DFT results

| compound | symmetry | functional | calculated G0W0 band gap without excitonic effects [eV] |
|---|---|---|---|
| CdAlSbTe | R3m, rhombohedral | G0W0@r²SCAN, before the exciton | 1.93 |